Calculated properties

formula & symmetry & theory & energy of mixing from Ga2AlSb3 and Ga2AlAs3 in the Cm structure [meV/atom] \\
\hline
Ga$_2$AlSb$_2$As & Cm & PBEsol & 17.38 \\